We ran PET-OMat-S (machine-learned potential) on trigonal Sc$_{3}$In$_{2}$GaN$_{6}$ [P3m1] and found that its volume per atom is 14.6 Å3/atom.
We ran GGA-PBEsol on rhombohedral SrVO$_{2}$ [R$\bar{3}$m] (on the lattice of CaVO2) (remark: without LO-TO splitting) and found that its ω$_{max}$(Γ) is 497 cm⁻¹.
We ran HISS on orthorhombic CsCuF$_{5}$ [Immm] (remark: without LO-TO splitting) and found that its ω$_{max}$(Γ) is 708 cm⁻¹.
When cubic HfNiCuIn [F$\bar{4}$3m] (-3% biaxial strain in the (001) plane) is calculated with MS0, the volume per atom is 14.9 Å3/atom.
We ran SevenNet-l3i5 (machine-learned potential) on NbMoRh2Pt2Zn2 [C222] and found that its volume per atom is 15.2 Å3/atom.
We ran GGA-PBEsol on orthorhombic Mg$_{3}$Y$_{6}$Al$_{2}$In [Immm] and found that its polycrystalline P-wave velocity is 4.921 km s⁻¹, its aggregate shear-wave velocity V$_{S}$ is 2.867 km s⁻¹ and its Debye characteristic temperature from elastic data is 325.5 K.
We ran Stillinger-Weber (force field) on orthorhombic Zn$_{4}$SSe$_{2}$Te [Pmm2] (remark: without LO-TO splitting) and found that its ω$_{max}$(Γ) is 428 cm⁻¹.
We ran GGA-PBEsol on B2 CoSi (+1% uniaxial strain along [001]) and found that its net magnetization is 0.23 Bohr magnetons per atom.